According to r2SCAN, a Cu interstitial in ordered In2Se2.5S0.5 (space group I-4m2, #119) has a volume that one added Cu atom takes up of 1.4 Å³ and a change of the cell's net moment with one Cu atom added of 0.00 μB.